Computed values

Compound; Symmetry; Case; Method; Remark; Result
KCdIrH6; F-43m; -; LDA (VWN); doubtful; hole mass (harmonic mean over directions) 3.687 m_e
AlNaS₂; R3̄m; -; HSE06; -; calculated band gap 1.97 eV
Li5Ni; P-62m; on the lattice of Li5Pd; HSE06; -; calculated band gap 0.00 eV
Ag₂AlLaMg; I4̄m2; on the lattice of MgLaCu2Al; GGA-PBEsol; without LO-TO splitting; highest zone-center phonon 333 cm⁻¹
S₂SeSn₃Te₃; R3; -; r2SCAN+rVV10; -; lowest optical phonon at the zone centre (negative if imaginary) 55.30 cm⁻¹
AlAsPTl; R3m; -; LDA; doubtful: it includes the strain energy of another functional's geometry; formation energy -0.12 eV per atom
MoSi2-type Ti₂Zn; I4/mmm; -; r²SCAN; -; "density of states within about 0.2 eV of the Fermi level 0.838 states/eV per atom; mean Fermi velocity 3.041 10⁵ m/s"
Al₂CrZn; I4̄m2; -; r²SCAN; doubtful: a missing or small moment may come from starting with too little spin, or none; formation energy -0.04 eV per atom
N₂OZr₂; I4/mmm; -; OFR2; doubtful; electron effective mass 0.35 electron masses
MoPt₄W; P4/mmm; -; PBEsol+SOC; -; density of states within about 0.4 eV of the Fermi level 0.693 states/eV per atom
Ge₄Rh₄ScTi; Cmmm; -; GGA-PBEsol; -; "longitudinal speed of sound in a polycrystal 5.295 km/s; transverse speed of sound in a polycrystal 2.474 km/s; elastic Debye temperature 329.1 K"
Sc₃Zr; Pm3̄m; -; r²SCAN; -; volume 24.2 Å³ per atom